* single N adatom on monolayer WS2: r2SCAN+rVV10 (remark: the saddle lies beneath the surface) distance to the nearest S atom (at the easiest hop's saddle) 1.71 Å, height above the clean surface's outermost atom (at the easiest hop's saddle) -0.85 Å, Bader charge (at the easiest hop's saddle) -1.30 e, magnitude of its Hirshfeld spin moment (at the easiest hop's saddle) 0.05 μB